{"compound": "tetragonal ordered In₀.₈Ga₀.₂Sb", "space_group": "I4̄, #82", "system": "neutral indium-on-antimony antisite defect (next to 4 In), 30-atom supercell, elemental reference states", "method": "DFT-PBE", "defect formation energy [eV]": 1.4}
{"compound": "hexagonal ordered Mo₀.₅W₀.₅Se₂", "space_group": "P6̄m2, #187", "system": "arsenic incorporated on the selenium sublattice (next to 3 Mo), 1 in every 16 substituted", "method": "r2SCAN+rVV10", "remark": "doubtful: it includes the strain energy of another functional's geometry", "ΔE_sub [eV]": 1.6}
{"compound": "HfTiSe4", "space_group": "P-3m1", "system": "neutral Ti vacancy, 24-atom cell, from the pure elements", "method": "DFT-r2SCAN", "remark": "doubtful: it includes the strain energy of another functional's geometry", "defect formation energy [eV]": 6.4}
{"compound": "hexagonal NbMoN₂(112̄0) surface", "space_group": "P6̄m2, #187", "system": "d_slab = 7.4 Å", "method": "DFT-PBE", "surface energy [J/m²]": 1.6}